Calculated properties

ordered SrMg0.75Zn1.25P2 (P3m1, #156)
functional: LAK
theoretical direct band gap: 1.59 eV
theoretical E_g (with SOC): 1.57 eV

NaBaB11C (Imm2, #44)
functional: hybrid DFT (HSE06)
theoretical direct band gap: 1.07 eV

MgAlBO4 (Pnma, #62)
functional: hybrid DFT (HSE06)
theoretical direct band gap: 8.38 eV

SrIn2RuO6 (P63)
functional: DFT (r2SCAN)
theoretical direct band gap: 0.32 eV

zinc manganese tin oxide (Zn2MnSnO6) (C2, #5)
functional: r²SCAN+U+rVV10
theoretical direct band gap: 2.03 eV

AgMn(SeO4)2 (P-1)
functional: hybrid DFT (HSE06)
theoretical direct band gap: 2.55 eV
ρ: 4.31 g/cm3
energy relative to the most stable decomposition products: 5 meV atom⁻¹

BaCu3SbO5 (P2/m, #10)
functional: DFT (r2SCAN)
theoretical direct band gap: 1.00 eV

zirconium niobium molybdenum sulfide (ZrNbMoS5) (Pc, #7)
functional: r²SCAN+rVV10
theoretical direct band gap: 0.47 eV